formula  symmetry  method  remark  result
La2Pd4InGe3  P-4m2, tetragonal  r²SCAN  -  λ at the reflectance dip 420 nm; reflectivity at the bottom of the spectral dip 35 %
BaTiSe2S  P4/mmm  r2SCAN+rVV10  -  bulk modulus B_0 72 GPa
BaSc2S4  Cmcm  HSE  -  computed energy gap 1.8 eV
Cs4Rb2SbAs  P-6m2, hexagonal  r2SCAN+rVV10  -  computed minimum direct band gap 0.52 eV; computed band gap including spin-orbit coupling 0.26 eV
Y2ZnIn  P4/mmm, tetragonal  r²SCAN  -  bulk modulus B_0 64 GPa
NiCr5S8  P-1, triclinic  r²SCAN  -  (ρλ)_max (worst transport axis) 99.5 ×10⁻¹⁶ Ω m²; transport spin polarization P_t 100 %
SrBiAuTe3  P2_1/m, monoclinic  HSE  -  computed energy gap 1.1 eV
Ba2Pt6CuSi  R-3m  r²SCAN  -  minimum Pt–Si interatomic distance 2.43 Å; minimum Pt–Cu interatomic distance 2.48 Å; minimum Ba–Cu interatomic distance 3.08 Å
Rb3Sc3ZrSe8  R-3m, rhombohedral  r2SCAN+rVV10  -  splitting of the top two valence bands 0.00 eV
BaAg2Te2  P-3m1, trigonal  r2SCAN+rVV10 shifted to the HSE06 gap  -  static index of refraction (electronic only) 2.80; optical dielectric constant 7.86; refractive index at 589 nm 3.29; long-wavelength birefringence 0.049; birefringence Δn at 589 nm 0.071; lowest photon energy with direct absorption coefficient α_dir ≥ 1 μm⁻¹ 1.89 eV
Ba2GaTeS5  Cmc2_1, orthorhombic  r2SCAN+rVV10  -  DOS at the Fermi level 0.057 per eV per atom
Heusler YbAu2In  -  r²SCAN  -  plasma energy ħω_p 5.58 eV; RMS Fermi velocity 6.20 ×10⁵ m/s; ρ·λ 10.2 ×10⁻¹⁶ Ω m²
LaHo2TaO7  Cmcm, orthorhombic  r²SCAN  -  average Bader volume of La 17.9 Å³; average Bader volume of Ho 13.0 Å³; average Bader volume of Ta 9.0 Å³; average Bader volume of O 13.8 Å³
C8H10BLiO10  P-1, triclinic  r2SCAN+rVV10  -  bulk modulus B_0 12 GPa
Sc5Mg4Ga  P4/mmm, tetragonal  r²SCAN  -  formation enthalpy -0.2 eV/atom
Y5Au4Zn  P4/mmm  r²SCAN  -  Y 4d orbital occupancy per atom 2.2; Y 4d-band center vs. E_F (occupied states) -2.44 eV; Au 5d orbital occupancy per atom 9.6; Au 5d-band center vs. E_F (occupied states) -5.07 eV; Zn 3d orbital occupancy per atom 9.9; Zn 3d-band center vs. E_F (occupied states) -7.25 eV
Cs2AsTe3  P2_1/c, monoclinic  r2SCAN+rVV10  -  splitting of the top two valence bands 0.08 eV
W3Rh2Ir3  Immm, orthorhombic  r²SCAN  -  abs. cross section per particle volume (small sphere in water, 400–700 nm) 7.5 μm²/μm³; abs. cross section per particle volume (small sphere in water, 700–1350 nm) 2.9 μm²/μm³
Cu6OF11  P1, triclinic  r²SCAN  -  formation enthalpy -1.7 eV/atom
TbErO2(O2)  Cm, monoclinic  r²SCAN  4f levels left out  computed minimum direct band gap 4.65 eV
LiCu2F6  P4_2/mnm, tetragonal  r²SCAN  -  distance to the convex hull 0.0 meV per atom; atomisation energy per atom 3.73 eV/atom; theoretical density 4.35 g/cc
KCeVWO6  Cm  r2SCAN+U  -  electron band mass 1.60 m₀
Zr2NbRu5B2  P4/mbm  r²SCAN  -  volume 14 Å³ per atom
Y2HfO5  Cmcm, orthorhombic  r²SCAN  -  dE_g/dP 14.5 meV/GPa; computed band gap volume deformation potential -2.23 eV; bulk modulus (K) 153 GPa